At the r²SCAN level, SnMn3O7 (space group P21/m) shows a largest spin moment on one atom of 3.770 μB.